PtNi3Si5 (P3m1, #156), point defect Ga_Si (site 5 of 5), site fraction 1/20
functional: DFT (PBEsol)
substitution energy E_sub: 0.33 eV

Fr2BeSe2 (Ibam, #72), point defect Cu_Be, site fraction 1/6
functional: r2SCAN meta-GGA
substitution energy E_sub: 1.59 eV

CaInB2O6 (R-3, #148), point defect C_B, site fraction 1/8
functional: DFT (PBEsol)
substitution energy E_sub: 0.52 eV

Ta4MoSi3C8 (P3m1, #156), point defect Ge_C (site 4 of 8), site fraction 1/24
functional: PET-OMat-S (machine-learned potential)
substitution energy E_sub: 0.54 eV

3R-copper aluminum dioxide, point defect Br_O, site fraction 1/14
functional: r2SCAN meta-GGA
substitution energy E_sub: 6.89 eV

6R-tantalum disulphide, point defect As_Ta (site 2 of 2), site fraction 1/8
functional: BEEF-vdW
substitution energy E_sub: 3.92 eV

HfZr2Se3Te3 (P3m1, #156), point defect S_Te (site 3 of 3), site fraction 1/12
functional: r2SCAN+D3(BJ)
substitution energy E_sub: -1.27 eV

NbPtB (Cmcm, #63), point defect P_B, site fraction 1/10
functional: HSE06 hybrid DFT
substitution energy E_sub: 0.82 eV

TaNbCu3Al3 (P4mm, #99), point defect Co_Cu (next to 2 Al, 6 Cu, 2 Nb and 2 Ta), site fraction 1/12
functional: HSE06 hybrid DFT
substitution energy E_sub: 0.35 eV

L1₂-ordered Pt3Ag, point defect Li_Pt, site fraction 1/24
functional: r2SCAN+D3(BJ)+SOC
remark: doubtful: it includes the strain energy of another functional's geometry
substitution energy E_sub: -0.99 eV

Y4Sb3Bi (Pm-3m), As substituting for Bi, 1 in 4
functional: DFT (PBEsol)
substitution energy E_sub: -1.16 eV

Cu2SiTe3 (Cc), As substituting for Te (site 3 of 3), 1 in 18
functional: DFT (PBEsol)
substitution energy E_sub: 0.37 eV

CaAlSi (I4_1md, #109), point defect Ga_Si, site fraction 1/10
functional: HSE06 hybrid DFT
substitution energy E_sub: 0.05 eV

MgY4Ga3 (P4/mmm), Cd substituting for Mg, 1 in 4
functional: DFT (PBEsol)
substitution energy E_sub: -0.55 eV

MgLa2GeO6 (R-3), Sn substituting for Mg, 1 in 4
functional: r2SCAN+rVV10
substitution energy E_sub: 7.00 eV

LaAuCuGa2 (Cmme), Li substituting for Au, 1 in 6
functional: DFT (PBEsol)
substitution energy E_sub: 0.42 eV